Compound & Symmetry & System & Theory & Remark & Result \\
\hline
TiN(111)–orthorhombic Hf$_{0.5}$Zr$_{0.5}$O$_{2}$–TiN(111) sandwich structure with its oxygen content raised by 5.6 atoms/nm² & - & Ti atom (bonded to 3 N at 2.08 to 2.12 Å, 1 H at 2.14 Å and 3 O at 2.20 to 2.44 Å; bonded to the added H; in the electrode's outer plane that the polarization points away from) at interstitial H (2.2 Å into the orthorhombic Hf0.5Zr0.5O2 from the electrode's outer plane that the polarization points away from) in a stack & r2SCAN ΔSCF & atoms' shifts narrowly missed their lab check; one small model of the interface; the oxide has a head-to-head domain wall & core-level Ti 2p binding-energy shift (relative to the same atom without the defect) 0.05 eV \\
TiN(001)/HfO$_{2}$(010)/TiN(001) heterostructure with HfO$_{2}$ in the monoclinic phase & - & Ti atom (bonded to 1 O at 2.07 Å and 5 N at 2.08 to 2.14 Å; bonded to the added O; in the electrode's outer plane) at interstitial O (2.1 Å into the monoclinic HfO2(010) from the electrode's outer plane) in a stack & PBEsol ΔSCF on r2SCAN geometries & atoms' shifts narrowly missed their lab check; one small model of the interface; the stack has a lower, rebuilt form; includes a wider rearrangement of the stack; atoms move off their sites & core-level Ti 2p binding-energy shift (relative to the same atom without the defect) 0.19 eV; initial-state part of the Ti 2p shift (relative to the same atom without the defect) 0.20 eV; final-state (screening) part of the Ti 2p shift (relative to the same atom without the defect) -0.01 eV \\
m-HfO$_{2}$(001) between two Ti$_{3}$AlC(001) contacts & - & Ti atom (bonded to 2 O at 2.11 to 2.48 Å and 3 Al at 2.75 to 3.00 Å; bonded to the added O; in the electrode's outer plane) at O on C's site (2.1 Å into the electrode from the electrode's outer plane) in a stack & PBEsol ΔSCF on r2SCAN geometries & atoms' shifts narrowly missed their lab check; one small model of the interface; the stack's own moments are left out & core-level Ti 2p binding-energy shift (relative to the same atom without the defect) -0.10 eV; initial-state part of the Ti 2p shift (relative to the same atom without the defect) 0.01 eV; final-state (screening) part of the Ti 2p shift (relative to the same atom without the defect) -0.11 eV \\
monoclinic hafnium oxide & P2$_{1}$/c, no. 14 & titanium–oxygen defect pair ($\mathrm{Ti_{Hf}}$–$\mathrm{O_{i}}$), charge +2, atom: Ti with 8 O at 1.92 to 2.24 Å, part of the defect & r2SCAN ΔSCF & such values missed their lab check, which had only other elements & core-level Ti 2p binding-energy shift (relative to Ti on Hf's site at charge 0) 0.62 eV; initial-state part of the Ti 2p shift (relative to Ti on Hf's site at charge 0) 0.72 eV; final-state (screening) part of the Ti 2p shift (relative to Ti on Hf's site at charge 0) -0.10 eV \\
anatase (titanium dioxide) & - & nitrogen–hydrogen defect pair ($\mathrm{N_{O}}$–$\mathrm{H_{i}}$), charge 0, atom: Ti with 5 O at 1.89 to 2.01 Å, 1 N at 2.00 Å and 1 H at 2.38 Å, 2.0 Å from the defect & PBEsol ΔSCF on r2SCAN geometries & such values missed their lab check, which had only other elements & core-level Ti 2p binding-energy shift (relative to the perfect crystal) -0.30 eV \\
a-HfO$_{2}$/a-SiO$_{2}$ capacitor with TiN(001) top and bottom electrodes and an extra 1.7 O atoms per nm² & - & Ti atom (bonded to 1 O at 1.70 Å and 5 N at 2.13 to 2.47 Å; bonded to the added O; 0.3 Å outside the electrode's outer plane against the amorphous SiO2) at interstitial O (2.0 Å into the amorphous SiO2 from the electrode's outer plane) in a stack & PBEsol ΔSCF on r2SCAN geometries & atoms' shifts narrowly missed their lab check; one small model of the interface & core-level Ti 2p binding-energy shift (relative to the same atom without the defect) 0.53 eV; initial-state part of the Ti 2p shift (relative to the same atom without the defect) -0.02 eV; final-state (screening) part of the Ti 2p shift (relative to the same atom without the defect) 0.55 eV \\